gallium(III) arsenide (GaAs), Ga–vacancy defect pair (Ga<sub>As</sub>–Va<sub>As</sub>), charge +2, spin 1/2, about Cs symmetry, nucleus: As with 4 Ga at 2.44 to 2.47 Å, 3.99 Å from the atom with the most spin, mean of 2 alike by PBEsol on HSE06 geometries (remark: probably depends on the cell's size; the isotropic part lacks core polarization; in a test radical the isotropic part was over 25% off the all-electron value) => A<sub>iso</sub>(⁷⁵As) 35.5 MHz, ⁷⁵As anisotropic hyperfine constant b (A∥ = a + 2b) 23.4 MHz